{"formula": "Zn2Co3NiO8", "sg": "R-3m", "xc": "PBE+U", "calculated band gap on the k-point mesh, which may exceed the true gap (0 if below 0.1 eV) [eV]": 0.00}
{"formula": "K3LiVO4", "sg": "C2/c", "xc": "PBE+U", "calculated band gap on the k-point mesh, which may exceed the true gap (0 if below 0.1 eV) [eV]": 1.78}
{"formula": "Sm6Co2Al", "sg": "Immm", "xc": "DFT (PBE)", "remark": "4f levels left out", "calculated band gap on the k-point mesh, which may exceed the true gap (0 if below 0.1 eV) [eV]": 0.00}
{"formula": "Nd3Mn11B4", "sg": "P6/mmm", "xc": "DFT (PBE)", "remark": "4f levels left out", "calculated band gap on the k-point mesh, which may exceed the true gap (0 if below 0.1 eV) [eV]": 0.00}
{"formula": "FeAl2F9", "sg": "P-3m1", "xc": "PBE+U", "calculated band gap on the k-point mesh, which may exceed the true gap (0 if below 0.1 eV) [eV]": 3.84}
{"formula": "NbV3In2B", "sg": "Fd-3m", "xc": "DFT (PBE)", "calculated band gap on the k-point mesh, which may exceed the true gap (0 if below 0.1 eV) [eV]": 0.00}
{"formula": "MgMnGe4", "sg": "I4/mcm", "xc": "DFT (PBE)", "calculated band gap on the k-point mesh, which may exceed the true gap (0 if below 0.1 eV) [eV]": 0.00}
{"formula": "InCr2SbO6", "sg": "R3", "xc": "PBE+U", "calculated band gap on the k-point mesh, which may exceed the true gap (0 if below 0.1 eV) [eV]": 1.23}
{"formula": "Ag2Tl3MnF9", "sg": "Pmc2_1", "xc": "DFT (r2SCAN)", "calculated band gap on the k-point mesh, which may exceed the true gap (0 if below 0.1 eV) [eV]": 0.92}
{"formula": "La8Rh3Co2C12", "sg": "C2/m", "xc": "DFT (PBE)", "calculated band gap on the k-point mesh, which may exceed the true gap (0 if below 0.1 eV) [eV]": 0.00}
{"formula": "Cs2RbMn2F9", "sg": "P6_3/mmc", "xc": "DFT (r2SCAN)", "calculated band gap on the k-point mesh, which may exceed the true gap (0 if below 0.1 eV) [eV]": 0.18}
{"formula": "Ti3Mn12Sn", "sg": "Cm", "xc": "DFT (PBE)", "calculated band gap on the k-point mesh, which may exceed the true gap (0 if below 0.1 eV) [eV]": 0.00}
{"formula": "La3Fe5HfO14", "sg": "P321", "xc": "PBE+U", "calculated band gap on the k-point mesh, which may exceed the true gap (0 if below 0.1 eV) [eV]": 2.94}
{"formula": "V6Co6C", "sg": "Fd-3m", "xc": "DFT (PBE)", "calculated band gap on the k-point mesh, which may exceed the true gap (0 if below 0.1 eV) [eV]": 0.00}
{"formula": "EuIr4P4", "sg": "P4_2/nmc", "xc": "PBE+U", "calculated band gap on the k-point mesh, which may exceed the true gap (0 if below 0.1 eV) [eV]": 0.00}
{"formula": "Mg3FeSi2O8", "sg": "Pmc2_1", "xc": "DFT (r2SCAN)", "calculated band gap on the k-point mesh, which may exceed the true gap (0 if below 0.1 eV) [eV]": 1.18}
{"formula": "Na2CuFeF6", "sg": "P21/c", "xc": "DFT (r2SCAN)", "calculated band gap on the k-point mesh, which may exceed the true gap (0 if below 0.1 eV) [eV]": 0.00}
{"formula": "Mn3PF12", "sg": "Im-3m", "xc": "PBE+U", "calculated band gap on the k-point mesh, which may exceed the true gap (0 if below 0.1 eV) [eV]": 0.00}
{"formula": "EuLu2O4", "sg": "Pnma", "xc": "PBE+U", "calculated band gap on the k-point mesh, which may exceed the true gap (0 if below 0.1 eV) [eV]": 1.59}
{"formula": "Mn4Pt2C", "sg": "Fd-3m", "xc": "DFT (PBE)", "calculated band gap on the k-point mesh, which may exceed the true gap (0 if below 0.1 eV) [eV]": 0.00}
{"formula": "GdCo2Pb9", "sg": "P6/mmm", "xc": "PBE+U", "calculated band gap on the k-point mesh, which may exceed the true gap (0 if below 0.1 eV) [eV]": 0.00}
{"formula": "TlCr3TaO9", "sg": "P-6c2", "xc": "DFT (r2SCAN)", "calculated band gap on the k-point mesh, which may exceed the true gap (0 if below 0.1 eV) [eV]": 0.79}
{"formula": "VAl2P3O12", "sg": "C2", "xc": "PBE+U", "calculated band gap on the k-point mesh, which may exceed the true gap (0 if below 0.1 eV) [eV]": 2.73}
{"formula": "ErFeSi", "sg": "Pnma", "xc": "DFT (PBE)", "remark": "4f levels left out", "calculated band gap on the k-point mesh, which may exceed the true gap (0 if below 0.1 eV) [eV]": 0.00}